Calculated properties

crystal, space group, theory, elastic constant (C44) [GPa], elastic constant (C55) [GPa], elastic constant (C66) [GPa], elastic constant (C15) [GPa], elastic constant (C25) [GPa], elastic constant (C35) [GPa]
Sr8PtP2, C2/m, r2SCAN, 10.6, 16.2, 18.7, -4.2, 2.0, 1.6